First-principles data

Calculations on CrGeSe₃ [R3̄] (evaluated at temperature T = 300 K) with r²SCAN+rVV10 yield a frequency below which phonons contribute 50% of κ_L of 47 1/cm and a frequency below which phonons contribute 90% of κ_L of 78 1/cm.